Computed values

Calculations on HfZr<sub>2</sub>Ti<sub>3</sub>N<sub>6</sub> (P2/m, #10) with SG4 yield a density of electronic states g(E) within roughly 0.4 eV on either side of the Fermi level of 0.427 states/eV per atom.

With LDA, we obtain for a Sb-for-S substitution (Sb<sub>S</sub>) (site 1 of 4) in Nb<sub>2</sub>MoVS<sub>8</sub> (P-6m2, #187) (doped with 3.12% antimony) a density of electronic states g(E) within roughly 0.4 eV on either side of the Fermi level of 0.510 states/eV per atom, a spin polarisation near the Fermi level of -5.42 %, a net spin magnetisation per cell of 2.94 Bohr magnetons and a largest single-site spin moment (m<sub>max</sub>) of 0.700 Bohr magnetons.

With r²SCAN, we obtain for a Zn-for-Ge substitution (ZnGe) in L12 Fe<sub>3</sub>Ge (doped with 12.5% zinc) a density of electronic states g(E) within roughly 0.4 eV on either side of the Fermi level of 0.466 states/eV per atom, a spin polarisation near the Fermi level of -5.27 %, a net spin magnetisation per cell of 61.24 Bohr magnetons and a largest single-site spin moment (m<sub>max</sub>) of 2.713 Bohr magnetons.

With rev-vdW-DF2, we obtain for a Ga-for-Al substitution (GaAl) in Ti<sub>7</sub>Al (Fm-3m, #225) (1/4 substitution) a density of electronic states g(E) within roughly 0.4 eV on either side of the Fermi level of 1.525 states/eV per atom.

Calculations on a neutral Mo-site vacancy (VMo) (6-fold site) in Mo<sub>10</sub>Si<sub>5</sub>P (C2, #5) (32-site supercell) with r²SCAN+SOC yield a density of electronic states g(E) within roughly 0.4 eV on either side of the Fermi level of 0.596 states/eV per atom.

With PBEsol, we obtain for a Pb-for-Bi substitution (PbBi) in Pd<sub>5</sub>BiSe (P4/mmm, #123) (1/4 substitution) (remark: doubtful: the average over energy may be far from the value at the Fermi level itself, and can even change the other way) a density of electronic states g(E) within roughly 0.4 eV on either side of the Fermi level of 0.603 states/eV per atom.

Calculations on a neutral N interstitial (N<sub>i</sub>) in Mg<sub>4</sub>La<sub>2</sub>PdAu (Amm2, #38) (32-site supercell) with TM yield a density of electronic states g(E) within roughly 0.4 eV on either side of the Fermi level of 0.597 states/eV per atom.

With PBEsol, we obtain for a neutral Ba-on-Sr antisite defect (BaSr) in Ba<sub>2</sub>SrAg<sub>2</sub> (P4/mbm, #127) (30-site supercell) a density of electronic states g(E) within roughly 0.4 eV on either side of the Fermi level of 0.778 states/eV per atom.

Calculations on Zr<sub>2</sub>TaMoC<sub>4</sub> (P1, #1) with PBEsol yield a density of electronic states g(E) within roughly 0.4 eV on either side of the Fermi level of 0.363 states/eV per atom.

Calculations on BaCaCuO<sub>3</sub> (C2/m, #12) with HSE06 yield a density of electronic states g(E) within roughly 0.4 eV on either side of the Fermi level of 0.090 states/eV per atom.

With LDA, we obtain for a neutral Ca interstitial in CaMgCu (P31m) (27-atom cell) a density of electronic states g(E) within roughly 0.4 eV on either side of the Fermi level of 0.609 states/eV per atom.

Calculations on Pt<sub>2</sub>Si<sub>3</sub> (P6<sub>3</sub>/mmc, #194) with HSE03+SOC yield a density of electronic states g(E) within roughly 0.4 eV on either side of the Fermi level of 0.232 states/eV per atom.

Calculations on a neutral Al vacancy (next to 8 Rh) in Rh3CuAl4 (Pmmm) (32-atom cell) with HISS yield a density of electronic states g(E) within roughly 0.4 eV on either side of the Fermi level of 0.285 states/eV per atom.

Calculations on ordered SrTa<sub>0.5</sub>Nb<sub>0.5</sub>O<sub>3</sub> (Fm-3m, #225) with HSEsol yield a density of electronic states g(E) within roughly 0.4 eV on either side of the Fermi level of 0.219 states/eV per atom.

Calculations on LuLi<sub>3</sub>Ag<sub>2</sub> (C2/m, #12) with SOGGA yield a density of electronic states g(E) within roughly 0.4 eV on either side of the Fermi level of 0.524 states/eV per atom.

With r²SCAN+SOC, we obtain for a neutral H interstitial (H<sub>i</sub>) in Ru<sub>2</sub>NiB<sub>2</sub> (P4/mbm, #127) (40-site supercell) a density of electronic states g(E) within roughly 0.4 eV on either side of the Fermi level of 0.609 states/eV per atom.

Calculations on a neutral Al-on-In antisite in Mg9In2Al (P4/mmm) (48-atom cell) with v2-sregTM yield a density of electronic states g(E) within roughly 0.4 eV on either side of the Fermi level of 0.407 states/eV per atom.

With HSE06, we obtain for IrSn<sub>2</sub> (Fm-3m, #225) a density of electronic states g(E) within roughly 0.4 eV on either side of the Fermi level of 0.362 states/eV per atom.

With MS0, we obtain for a neutral C interstitial (C<sub>i</sub>) in La<sub>9</sub>In<sub>3</sub>N<sub>2</sub> (P-3m1, #164) (28-site supercell) a density of electronic states g(E) within roughly 0.4 eV on either side of the Fermi level of 0.651 states/eV per atom.

Calculations on rhombohedral Sb with r²SCAN (remark: doubtful: the k-mesh, or the interpolation on it, may be too coarse) yield a density of electronic states g(E) within roughly 0.4 eV on either side of the Fermi level of 0.129 states/eV per atom.

With HSE06, we obtain for HfPtAl (P-62c, #190) a density of electronic states g(E) within roughly 0.4 eV on either side of the Fermi level of 0.282 states/eV per atom.

With PBEsol, we obtain for WMo<sub>4</sub>Al (P-1, #2) a density of electronic states g(E) within roughly 0.4 eV on either side of the Fermi level of 0.582 states/eV per atom, a G<sub>VRH</sub> of 114.7 GPa, a VRH-averaged elastic modulus E of 298.0 GPa, a Poisson's ratio (Voigt–Reuss–Hill average) of 0.299, a speed of sound (longitudinal, polycrystalline) of 6.088 km/s and a polycrystalline transverse sound velocity of 3.259 km/s.

With HSE06, we obtain for a Cd-for-In substitution (CdIn) (site 1 of 5) in ordered In<sub>2.5</sub>Al<sub>0.5</sub>N<sub>2</sub>As (P3m1, #156) (1/15 substitution) a density of electronic states g(E) within roughly 0.4 eV on either side of the Fermi level of 0.117 states/eV per atom.

Calculations on SrNi2Zn3 (P6/mmm) with HSE06 yield a density of electronic states g(E) within roughly 0.4 eV on either side of the Fermi level of 0.391 states/eV per atom.

Calculations on WPd<sub>6</sub>Zn (P4/mmm, #123) with HISS yield a density of electronic states g(E) within roughly 0.4 eV on either side of the Fermi level of 0.231 states/eV per atom.

Calculations on neutral interstitial Ca (Ca<sub>i</sub>) in CaCuSn (Pnma, #62) (24-site supercell) with HISS yield a density of electronic states g(E) within roughly 0.4 eV on either side of the Fermi level of 0.344 states/eV per atom.

Calculations on an Al-for-Sn substitution (AlSn) (5-fold site) in Sr<sub>2</sub>Rh<sub>4</sub>ZnSn<sub>3</sub> (C222, #21) (1/9 substitution) with HSE06 yield a density of electronic states g(E) within roughly 0.4 eV on either side of the Fermi level of 0.338 states/eV per atom.

With PBEsol, we obtain for Cr substituting for Fe in EuFe4Sb12 (Im-3) (1 in 8) (remark: not the ground state; doubtful: the cells may be in different spin or electronic states, so their differences needn't come from the stated change) a density of electronic states g(E) within roughly 0.4 eV on either side of the Fermi level of 0.871 states/eV per atom, a spin polarisation near the Fermi level of 45.07 % and a net spin magnetisation per cell of 14.09 Bohr magnetons.

Calculations on a neutral Pt vacancy (next to 3 In and 3 Pt) in Ba2Pt4InSn (P-3m1) (32-atom cell) with r²SCAN+SOC yield a density of electronic states g(E) within roughly 0.4 eV on either side of the Fermi level of 0.451 states/eV per atom.

With MS1, we obtain for a Bi-for-In substitution (BiIn) in alpha′-Ag<sub>3</sub>In (1/8 substitution) (remark: doubtful) a density of electronic states g(E) within roughly 0.4 eV on either side of the Fermi level of 0.322 states/eV per atom.

With r²SCAN, we obtain for a neutral Sb-on-Hf antisite in HfSb2 (P4/nmm) (24-atom cell) a density of electronic states g(E) within roughly 0.4 eV on either side of the Fermi level of 0.358 states/eV per atom.

Calculations on a neutral Pd-on-Nb antisite defect (PdNb) in TiNbPdZn (P4mm, #99) (32-site supercell) with r²SCAN+D3(BJ) (remark: doubtful: the average over energy may be far from the value at the Fermi level itself, and can even change the other way) yield a density of electronic states g(E) within roughly 0.4 eV on either side of the Fermi level of 0.725 states/eV per atom.